Crystal & Space group & Theory & Remark & Result \\
\hline
Cu$_4$SiO$_6$ & C222 & r2SCAN+U & - & density 5.22 g/cm³; energy above competing phases 67 meV/atom \\
Co$_3$YSi & Imma & r2SCAN & the magnetic order is undecided & net moment 1.04 μB/atom \\
K$_3$Mg$_4$Ga$_4$(NO)F$_{24}$·H$_2$O & P1 & r2SCAN & - & volume 13.6 Å³/atom \\
InPd & P2$_1$3 & PBEsol & - & volume 17.5 Å³/atom \\
BeCo$_2$Hf (110) & Fm$\bar{3}$m & r2SCAN & - & work function 4.34 eV \\
TiFeO$_3$F & P2$_1$ & r2SCAN+U & - & largest atomic moment 3.92 μB; lead of parallel spins over the best other order -85 meV per magnetic atom \\
ordered ZrPtGe$_{0.5}$Si$_{0.5}$ & P2$_1$/m & r2SCAN+D4 & - & energy of formation -1.16 eV/atom \\
ZnTiSb2O6 & P2/c & r2SCAN+rVV10 & - & calculated band gap 2.41 eV \\